First-principles data

reaction HCOOH* → HCO* + OH* on Ir(111) precovered with 1.2 (EtCp) per nm², slab area 1.61 × 10⁻¹⁴ cm² per cell / harmonic transition-state theory on optB88-vdW//rev-vdW-DF2 (remark: the same calculation in rev-vdW-DF2 missed its lab check on clean surfaces' barriers) / log10 of the forward rate constant in s⁻¹ (200 °C): 8.8 / log10 of the forward rate constant in s⁻¹ (300 °C): 9.3 / log10 of the forward rate constant in s⁻¹ (400 °C): 9.6 / log10 of the backward rate constant in s⁻¹ (300 °C, per site at unit coverages): 9.5
the reaction Rh(CH2CHCH2)3* → Rh(CH2CHCH2)2* + CH2CHCH2* on Rh(111) precovered with 3.8 I per nm², 1.57 nm² cell / harmonic transition-state theory on RPBE//rev-vdW-DF2 (remark: only an estimate, as no saddle converged; the reactant is unbound in this method, so this means little) / log10 of the forward rate constant in s⁻¹ (200 °C): 9.5 / log10 of the forward rate constant in s⁻¹ (300 °C): 10.1 / log10 of the forward rate constant in s⁻¹ (400 °C): 10.5
the reaction MoBr4* → MoBr3* + Br* on Mo(110) precovered with 14.3 Al per nm², 1.12 nm² cell / harmonic transition-state theory on r2SCAN+rVV10//rev-vdW-DF2 (remark: the same calculation in rev-vdW-DF2 missed its lab check on clean surfaces' barriers; it may split as it lands; may be too fast, as any rise to the separated fragments isn't counted) / log10 of the forward rate constant in s⁻¹ (200 °C): 9.8 / log10 of the forward rate constant in s⁻¹ (300 °C): 10.3 / log10 of the forward rate constant in s⁻¹ (400 °C): 10.6